Relaxed structures from a DFT study of an SnS-type monolayer of Sn2SeTe (Sn and Se above, Sn and Te below)

They can include metastable forms, forms that only their symmetry keeps from distorting, and reference structures, such as a clean host or a free molecule. Many lattices were held, and may come from another functional.

A free-standing sheet (1 Se, 2 Sn and 1 Te atoms), loosely relaxed in r2SCAN+rVV10 with the lattice free:
4
Lattice="4.6629 0 0 0 4.3215 0 0 0 18" pbc="T T F"
Te 0.031 0 7.589
Sn 2.6 2.161 7.635
Se 2.338 2.161 10.315
Sn 0.512 0 10.46

A free-standing sheet (1 Se, 2 Sn and 1 Te atoms), relaxed in r2SCAN+rVV10 with the lattice free:
4
Lattice="4.6266 0 0 0 4.3352 0 0 0 17" pbc="T T F"
Te 0.042 0 7.056
Sn 2.568 2.168 7.118
Se 2.331 2.168 9.799
Sn 0.497 0 9.928

A free-standing sheet (1 Se, 2 Sn and 1 Te atoms), relaxed in r2SCAN+rVV10:
4
Lattice="4.6266 0 0 0 4.3352 0 0 0 17" pbc="T T F"
Te 0.203 0 7.016
Sn 2.516 2.168 7.182
Sn 0.203 0 9.885
Se 2.516 2.168 9.85

A free-standing sheet (1 Se, 2 Sn and 1 Te atoms), relaxed in r2SCAN+rVV10:
4
Lattice="4.6266 0 0 0 4.3352 0 0 0 17" pbc="T T F"
Te 0.041 0 7.065
Sn 2.568 2.168 7.123
Se 2.331 2.168 9.805
Sn 0.498 0 9.938

A free-standing sheet (1 Se, 2 Sn and 1 Te atoms), relaxed in r2SCAN+rVV10:
4
Lattice="4.6266 0 0 0 4.3352 0 0 0 17" pbc="T T F"
Te 1.212 0 6.626
Sn 2.787 2.168 7.839
Sn 4.603 0 9.318
Se 1.462 2.168 10.217

A free-standing sheet (1 Se, 2 Sn and 1 Te atoms), relaxed in r2SCAN+rVV10 with the lattice free:
4
Lattice="4.4133 0 0 0 4.4133 0 0 0 17" pbc="T T F"
Te 0.193 0 7.003
Sn 2.4 2.207 7.181
Sn 0.193 0 9.889
Se 2.4 2.207 9.859

A free-standing sheet (1 Se, 2 Sn and 1 Te atoms), relaxed in r2SCAN+rVV10 with the lattice free:
4
Lattice="4.4499 0.0253 0 0.0253 4.4499 0 0 0 17" pbc="T T F"
Te 0.142 4.372 7.031
Sn 2.445 2.251 7.155
Se 2.336 2.142 9.836
Sn 0.359 0.165 9.91

A free-standing sheet (1 Se, 2 Sn and 1 Te atoms), relaxed in r2SCAN+rVV10:
4
Lattice="4.6266 0 0 0 4.3352 0 0 0 17" pbc="T T F"
Te 0.203 4.233 7.037
Sn 2.516 2.171 7.159
Se 2.516 2.03 9.832
Sn 0.203 0.237 9.904

A free-standing sheet (1 Se, 2 Sn and 1 Te atoms), relaxed in r2SCAN+rVV10 while held at one point of the path of reversal:
4
Lattice="4.6266 0 0 0 4.3352 0 0 0 17" pbc="T T F"
Te 0.178 0 7.018
Sn 2.549 2.168 7.176
Se 2.412 2.168 9.848
Sn 0.298 0 9.89

A free-standing sheet (1 Se, 2 Sn and 1 Te atoms), relaxed in r2SCAN+rVV10 while held at one point of the path of reversal:
4
Lattice="4.6266 0 0 0 4.3352 0 0 0 17" pbc="T T F"
Te 0.202 4.23 7.057
Sn 2.517 2.171 7.173
Se 2.516 2.029 9.846
Sn 0.202 0.24 9.923

A free-standing sheet (1 Se, 2 Sn and 1 Te atoms), relaxed in r2SCAN with the lattice free:
4
Lattice="4.7246 0 0 0 4.3293 0 0 0 17" pbc="T T F"
Te 0.014 0 7.1
Sn 2.651 2.165 7.127
Se 2.353 2.165 9.807
Sn 0.534 0 9.966

A free-standing sheet (1 Se, 2 Sn and 1 Te atoms), relaxed in r2SCAN:
4
Lattice="4.7246 0 0 0 4.3293 0 0 0 17" pbc="T T F"
Te 0.207 0 7.003
Sn 2.569 2.165 7.168
Se 2.569 2.165 9.832
Sn 0.207 0 9.865

A free-standing sheet (1 Se, 2 Sn and 1 Te atoms), relaxed in r2SCAN:
4
Lattice="4.7246 0 0 0 4.3293 0 0 0 17" pbc="T T F"
Te 0.014 0 7.066
Sn 2.652 2.165 7.096
Se 2.353 2.165 9.774
Sn 0.534 0 9.932

A free-standing sheet (1 Se, 2 Sn and 1 Te atoms), relaxed in r2SCAN:
4
Lattice="4.7246 0 0 0 4.3293 0 0 0 17" pbc="T T F"
Te 1.257 0 6.63
Sn 2.831 2.165 7.859
Sn 4.714 0 9.299
Se 1.476 2.165 10.212

A free-standing sheet (1 Se, 2 Sn and 1 Te atoms), relaxed in r2SCAN with the lattice free:
4
Lattice="4.4341 0 0 0 4.4341 0 0 0 17" pbc="T T F"
Te 0.194 0 6.988
Sn 2.411 2.217 7.164
Se 2.411 2.217 9.842
Sn 0.194 0 9.874

A free-standing sheet (1 Se, 2 Sn and 1 Te atoms), relaxed in r2SCAN with the lattice free:
4
Lattice="4.4788 0.0312 0 0.0312 4.4788 0 0 0 17" pbc="T T F"
Te 0.139 4.391 7.025
Sn 2.471 2.276 7.13
Se 2.343 2.148 9.812
Sn 0.374 0.179 9.901

A free-standing sheet (1 Se, 2 Sn and 1 Te atoms), relaxed in r2SCAN:
4
Lattice="4.7246 0 0 0 4.3293 0 0 0 17" pbc="T T F"
Te 0.207 4.215 7.033
Sn 2.569 2.172 7.139
Se 2.569 2.009 9.807
Sn 0.207 0.262 9.89

A free-standing sheet (1 Se, 2 Sn and 1 Te atoms), relaxed in r2SCAN while held at one point of the path of reversal:
4
Lattice="4.7246 0 0 0 4.3293 0 0 0 17" pbc="T T F"
Te 0.24 0 7.001
Sn 2.475 2.165 7.158
Se 2.482 2.165 9.834
Sn 0.356 0 9.876

A free-standing sheet (1 Se, 2 Sn and 1 Te atoms), relaxed in r2SCAN while held at one point of the path of reversal:
4
Lattice="4.7246 0 0 0 4.3293 0 0 0 17" pbc="T T F"
Te 0.206 4.214 7.057
Sn 2.572 2.174 7.167
Se 2.569 2.008 9.833
Sn 0.206 0.262 9.914

A free-standing sheet (1 Se, 2 Sn and 1 Te atoms), relaxed in PBEsol with the lattice free:
4
Lattice="4.4287 0 0 0 4.3489 0 0 0 17" pbc="T T F"
Te 0.117 0 6.988
Sn 2.41 2.174 7.225
Sn 0.375 0 9.877
Se 2.304 2.174 9.91

A free-standing sheet (1 Se, 2 Sn and 1 Te atoms), relaxed in PBEsol:
4
Lattice="4.4287 0 0 0 4.3489 0 0 0 17" pbc="T T F"
Te 0.194 0 7.027
Sn 2.408 2.174 7.292
Sn 0.194 0 9.914
Se 2.408 2.174 9.971

A free-standing sheet (1 Se, 2 Sn and 1 Te atoms), relaxed in PBEsol:
4
Lattice="4.4287 0 0 0 4.3489 0 0 0 17" pbc="T T F"
Te 0.117 0 7.038
Sn 2.41 2.174 7.276
Sn 0.375 0 9.928
Se 2.303 2.174 9.962

A free-standing sheet (1 Se, 2 Sn and 1 Te atoms), relaxed in PBEsol:
4
Lattice="4.4287 0 0 0 4.3489 0 0 0 17" pbc="T T F"
Te 1.09 0 6.631
Sn 2.706 2.174 7.767
Sn 4.38 0 9.387
Se 1.458 2.174 10.215

A free-standing sheet (1 Se, 2 Sn and 1 Te atoms), relaxed in PBEsol with the lattice free:
4
Lattice="4.3663 0 0 0 4.3663 0 0 0 17" pbc="T T F"
Te 0.191 0 7.022
Sn 2.375 2.183 7.293
Sn 0.191 0 9.914
Se 2.375 2.183 9.975

A free-standing sheet (1 Se, 2 Sn and 1 Te atoms), relaxed in PBEsol with the lattice free:
4
Lattice="4.3822 0.012 0 0.012 4.3822 0 0 0 17" pbc="T T F"
Te 0.159 4.338 7.033
Sn 2.389 2.197 7.281
Sn 0.3 0.109 9.923
Se 2.327 2.135 9.967

A free-standing sheet (1 Se, 2 Sn and 1 Te atoms), relaxed in PBEsol:
4
Lattice="4.4287 0 0 0 4.3489 0 0 0 17" pbc="T T F"
Te 0.194 4.286 7.035
Sn 2.408 2.171 7.281
Sn 0.194 0.155 9.923
Se 2.408 2.086 9.965

A free-standing sheet (1 Se, 2 Sn and 1 Te atoms), relaxed in PBEsol while held at one point of the path of reversal:
4
Lattice="4.4287 0 0 0 4.3489 0 0 0 17" pbc="T T F"
Te 0.135 0 7.043
Sn 2.417 2.174 7.289
Sn 0.342 0.001 9.932
Se 2.312 2.174 9.973

A free-standing sheet (1 Se, 2 Sn and 1 Te atoms), relaxed in PBEsol:
4
Lattice="4.4287 0 0 0 4.3489 0 0 0 17" pbc="T T F"
Te 0.271 0 7.039
Sn 2.407 2.174 7.276
Sn 0.013 0 9.928
Se 2.513 2.174 9.961

A free-standing sheet (1 Se, 2 Sn and 1 Te atoms), relaxed in LDA with the lattice free:
4
Lattice="4.3821 0 0 0 4.3128 0 0 0 17" pbc="T T F"
Te 0.118 0 7
Sn 2.386 2.156 7.227
Sn 0.361 0 9.875
Se 2.286 2.156 9.898

A free-standing sheet (1 Se, 2 Sn and 1 Te atoms), relaxed in LDA:
4
Lattice="4.3821 0 0 0 4.3128 0 0 0 17" pbc="T T F"
Te 0.192 0 7.04
Sn 2.383 2.156 7.293
Sn 0.192 0 9.913
Se 2.383 2.156 9.958

A free-standing sheet (1 Se, 2 Sn and 1 Te atoms), relaxed in LDA:
4
Lattice="4.3821 0 0 0 4.3128 0 0 0 17" pbc="T T F"
Te 0.118 0 7.05
Sn 2.387 2.156 7.279
Sn 0.36 0 9.925
Se 2.285 2.156 9.95

A free-standing sheet (1 Se, 2 Sn and 1 Te atoms), relaxed in LDA:
4
Lattice="4.3821 0 0 0 4.3128 0 0 0 17" pbc="T T F"
Te 1.067 0 6.651
Sn 2.692 2.156 7.757
Sn 4.32 0 9.399
Se 1.453 2.156 10.194

A free-standing sheet (1 Se, 2 Sn and 1 Te atoms), relaxed in LDA with the lattice free:
4
Lattice="4.3282 0 0 0 4.3282 0 0 0 17" pbc="T T F"
Te 0.19 0 7.036
Sn 2.354 2.164 7.294
Sn 0.19 0 9.914
Se 2.354 2.164 9.961

A free-standing sheet (1 Se, 2 Sn and 1 Te atoms), relaxed in LDA with the lattice free:
4
Lattice="4.342 0.0105 0 0.0105 4.342 0 0 0 17" pbc="T T F"
Te 0.157 4.298 7.045
Sn 2.367 2.177 7.284
Sn 0.292 0.102 9.922
Se 2.308 2.118 9.954

A free-standing sheet (1 Se, 2 Sn and 1 Te atoms), relaxed in LDA:
4
Lattice="4.3821 0 0 0 4.3128 0 0 0 17" pbc="T T F"
Te 0.192 4.252 7.047
Sn 2.383 2.156 7.284
Sn 0.192 0.145 9.922
Se 2.383 2.073 9.952

A free-standing sheet (1 Se, 2 Sn and 1 Te atoms), relaxed in LDA while held at one point of the path of reversal:
4
Lattice="4.3821 0 0 0 4.3128 0 0 0 17" pbc="T T F"
Te 0.131 0 7.05
Sn 2.391 2.156 7.284
Sn 0.337 0.001 9.925
Se 2.291 2.156 9.953

A free-standing sheet (1 Se, 2 Sn and 1 Te atoms), relaxed in LDA:
4
Lattice="4.3821 0 0 0 4.3128 0 0 0 17" pbc="T T F"
Te 0.266 0 7.051
Sn 2.38 2.156 7.278
Sn 0.023 0 9.926
Se 2.481 2.156 9.949

A free-standing sheet (4 Se, 8 Sn and 4 Te atoms), loosely relaxed in r2SCAN+rVV10:
16
Lattice="9.2531 0 0 0 8.6704 0 0 0 17" pbc="T T F"
Te 0.188 4.007 7.017
Te 4.815 8.342 7.017
Sn 7.219 1.929 7.143
Sn 2.651 1.951 7.134
Te 4.733 4.111 7.051
Sn 2.593 6.264 7.143
Sn 7.278 6.286 7.134
Te 0.106 8.446 7.051
Se 2.623 1.781 9.819
Se 6.906 1.956 9.826
Se 7.25 6.116 9.819
Se 2.279 6.291 9.826
Sn 4.866 0.021 9.901
Sn 5.218 4.171 9.931
Sn 0.24 4.357 9.901
Sn 0.592 8.506 9.931

A free-standing sheet (4 Se, 8 Sn and 4 Te atoms), loosely relaxed in r2SCAN+rVV10:
16
Lattice="9.2531 0 0 0 8.6704 0 0 0 17" pbc="T T F"
Te 0.046 0.02 7.026
Te 4.673 0.142 7.027
Te 4.672 4.355 7.026
Te 0.046 4.477 7.027
Sn 2.412 2.247 7.178
Sn 7.119 2.246 7.194
Sn 2.493 6.582 7.194
Sn 7.039 6.582 7.178
Sn 0.085 0.288 9.919
Se 2.124 2.248 9.861
Se 7.27 2.248 9.884
Sn 0.085 4.206 9.919
Sn 4.712 4.624 9.919
Se 2.643 6.583 9.884
Se 6.751 6.583 9.86
Sn 4.712 8.542 9.919
